Calculated properties

Calculations on Zr7TaC4 (P3m1, trigonal) with PET-MAD-S 1.6 (machine-learned potential) yield a max. Γ phonon freq. (computed cell) of 607.9 1/cm and a ΔE_mix vs. P-3m1 Zr2C and P-3m1 Ta2C of 20.41 meV atom⁻¹. With MACE-MPA-0 (machine-learned potential), we obtain for La3LuO6 (Cm, monoclinic) a max. Γ phonon freq. (computed cell) of 513.5 1/cm. Calculations on V2Te3 (R-3, rhombohedral) with PET-OMat-S (machine-learned potential) (remark: not the ground state) yield a max. Γ phonon freq. (computed cell) of 220.3 1/cm. Calculations on CdTe with SevenNet-0 (machine-learned potential) yield a max. Γ phonon freq. (computed cell) of 132.2 1/cm. Calculations on BaHfAsPO8 (Cm, monoclinic) with MACE-MPA-0 (machine-learned potential) yield a max. Γ phonon freq. (computed cell) of 1084 1/cm and a ΔE_mix vs. C2/m BaHfP2O8 and C2/m BaHfAs2O8 of 3.498 meV atom⁻¹. With PET-OMat-S (machine-learned potential), we obtain for La2SeS (P4/mmm, tetragonal) a max. Γ phonon freq. (computed cell) of 219.2 1/cm and a ΔE_mix vs. Fm-3m LaS and Fm-3m LaSe of 19.65 meV atom⁻¹. Calculations on Sc2Co4MgZn (Amm2, orthorhombic) with r2SCAN yield a max. Γ phonon freq. (computed cell) of 361.0 1/cm, a Hill-averaged Poisson ratio of 0.285, a longitudinal wave speed c_L in a polycrystal of 5.867 km/s, a transverse wave speed c_T in a polycrystalline solid of 3.214 km/s and a Debye characteristic temperature from elastic data of 448.7 K. With SevenNet-0 (machine-learned potential), we obtain for LaBi3In4O12 (Pm, monoclinic) a max. Γ phonon freq. (computed cell) of 529.3 1/cm and a ΔE_mix vs. Pnma LaInO3 and Pnma BiInO3 of 5.898 meV atom⁻¹.